Computed values

Q: What does r²SCAN give for the (100) facet of InCoTi2 [C2/m, No. 12] (6.2 Å slab)?
A: The surface energy is 1.72 J/m2.

Task: estimate the BEEF-vdW result for the (100) facet of AlGaCu [P4/nmm, No. 129] (16.3 Å slab) (remark: doubtful: it includes the strain energy of another functional's geometry).
Answer: surface energy 1.05 J/m2

Q: What does MACE-MPA-0 (machine-learned potential) give for the (010) facet of Hg2CdTe3 [Cc, No. 9] (20.7 Å slab)?
A: The surface energy is 0.13 J/m2.

Q: What does SevenNet-l3i5 (machine-learned potential) give for the (100) facet of GaRh2CaSi [I4mm, No. 107] (8.2 Å slab)?
A: The surface energy is 1.24 J/m2.

Q: What does MACE-MPA-0 (machine-learned potential) give for the (101) facet of V5Se4 [I4/m, No. 87] (12.3 Å slab)?
A: The surface energy is 1.01 J/m2.

Q: What does MEAM (force field) give for the (001) facet of Pd2Co [C2/m, No. 12] (5.9 Å slab)?
A: The surface energy is 1.66 J/m2.

Q: What does GGA-PBEsol give for the (001) facet of CuRbTe3 [C2/c, No. 15] (15.4 Å slab)?
A: The surface energy is 0.27 J/m2.

Task: estimate the r²SCAN result for the (0001) facet of WCa3N3 [P6_3/m, No. 176] (7.5 Å slab) (remark: doubtful: the reference from which the result counts may be unsound).
Answer: surface energy 0.65 J/m2

Task: estimate the DFT-LDA result for the (11-20) facet of Zn3MgS3Se [P3m1, No. 156] (5.8 Å slab) (remark: doubtful: it includes the strain energy of another functional's geometry).
Answer: surface energy 0.69 J/m2

Task: estimate the GGA-PBEsol result for the (100) facet of ZrNi2Ge2 [P4/nmm, No. 129] (3.8 Å slab).
Answer: surface energy 1.59 J/m2

Task: estimate the optB86b-vdW result for the (101) facet of TaHf2Ge2 [P4/mbm, No. 127] (9.8 Å slab) (remark: doubtful: it includes the strain energy of another functional's geometry).
Answer: surface energy 2.45 J/m2

Q: What does HISS give for the (100) facet of ZnNiRhTa [I-4m2, No. 119] (7.7 Å slab) (remark: doubtful: it includes the strain energy of another functional's geometry)?
A: The surface energy is 2.52 J/m2.

Q: What does GGA-PBEsol give for the (001) surface of Pd8InSn2 [Immm] (6.1 Å film)?
A: The surface energy is 1.58 J/m2.

Task: estimate the HSE result for the (110) surface of VN [I41md] (4.7 Å film) (remark: doubtful: it includes the strain energy of another functional's geometry).
Answer: surface energy 3.35 J/m2

Q: What does HSE give for the (10-10) facet of Ag3Pd2Mg3 [P-62m, No. 189] (18.8 Å slab) (remark: doubtful: it includes the strain energy of another functional's geometry)?
A: The surface energy is 1.20 J/m2.

Q: What does HSE give for the (001) facet of Sn5As4P [I4/mmm, No. 139] (14.2 Å slab) (remark: doubtful: it includes the strain energy of another functional's geometry)?
A: The surface energy is 0.35 J/m2.

Q: What does MACE-MPA-0 (machine-learned potential) give for the (001) surface of Nb3Al2C [P4132] (8.8 Å film)?
A: The surface energy is 2.30 J/m2.

Q: What does r2SCAN+D3(BJ) give for the (001) facet of Pt12W [Im-3, No. 204] (3.7 Å slab) (remark: doubtful: it includes the strain energy of another functional's geometry)?
A: The surface energy is 2.51 J/m2.

Task: estimate the r2SCAN+rVV10 result for the (11-20) facet of AlInPSb [R3m, No. 160] (6.3 Å slab).
Answer: surface energy 0.58 J/m2

Task: estimate the HISS result for the (100) facet of Rh3W [Pmmn, No. 59] (6.5 Å slab) (remark: doubtful: it includes the strain energy of another functional's geometry).
Answer: surface energy 2.90 J/m2

Task: estimate the GGA-PBEsol result for the (110) surface of WRu2Ga [P4/mmm] (4.2 Å film).
Answer: surface energy 2.47 J/m2

Q: What does r²SCAN give for the (110) surface of Hf5Ru4Ni [P4/mmm] (4.5 Å film)?
A: The surface energy is 2.13 J/m2.

Task: estimate the r²SCAN result for the (001) surface of α-cristobalite BeF2 [P41212] (9.9 Å film).
Answer: surface energy 0.84 J/m2

Q: What does HSEsol give for the (110) facet of Ga4Rh5Fe [P4/mmm, No. 123] (6.3 Å slab) (remark: doubtful: it includes the strain energy of another functional's geometry)?
A: The surface energy is 1.86 J/m2.